Calculated properties

crystal, symmetry, case, theory, remark, result
CuRh4, "I4/m, no. 87", -, HISS, -, electronic density of states near the Fermi level (within about 0.2 eV) 0.771 states/eV per atom
NbPt8, I4/mmm, -, r2SCAN, -, electronic density of states near the Fermi level (within about 0.2 eV) 0.840 states/eV per atom
(110) AgAuSc surface, "P4/mmm, no. 123", 9.9 Å film, SCAN+rVV10, -, electronic density of states near the Fermi level (within about 0.2 eV) 0.558 states/eV per atom
TiZrTe3, "P21/m, no. 11", -, PBEsol, -, electronic density of states near the Fermi level (within about 0.2 eV) 0.706 states/eV per atom
LaIr2GeP, P4/nmm, -, r2SCAN+SOC, -, electronic density of states near the Fermi level (within about 0.2 eV) 0.440 states/eV per atom
(010) Al3TaTi2 surface, "Cmmm, no. 65", 17.8 Å film, HISS, -, electronic density of states near the Fermi level (within about 0.2 eV) 0.419 states/eV per atom
(110) MgSrBa2 surface, "P4mm, no. 99", 9.0 Å film, LDA, -, electronic density of states near the Fermi level (within about 0.2 eV) 1.121 states/eV per atom
Mg4Pd2GaAl, P-6m2, "(11-20) surface, 10.9 Å film", PBEsol, -, electronic density of states near the Fermi level (within about 0.2 eV) 0.518 states/eV per atom
GaNiSc2, "P4/mmm, no. 123", -, r2SCAN+rVV10, -, electronic density of states near the Fermi level (within about 0.2 eV) 0.541 states/eV per atom; mean magnitude of the group velocity on the Fermi surface 4.265 10⁵ m/s
IrCo2Ni2Al5, P4mm, "(110) surface, 8.2 Å film", MS-B86bl, -, electronic density of states near the Fermi level (within about 0.2 eV) 0.428 states/eV per atom; near-EF spin polarization 17.66 %; max. atomic spin moment ms 1.069 μ_B
(101) Nb3B2 surface, "P4/mbm, no. 127", 8.7 Å film, r2SCAN+SOC, -, electronic density of states near the Fermi level (within about 0.2 eV) 0.537 states/eV per atom
(110) CuNi3 surface, "P4/mmm, no. 123", 7.0 Å film, HSE06, "doubtful: the run may have ended in a false, metastable or unconverged electronic or spin state", electronic density of states near the Fermi level (within about 0.2 eV) 0.158 states/eV per atom; near-EF spin polarization 26.04 %; max. atomic spin moment ms 0.997 μ_B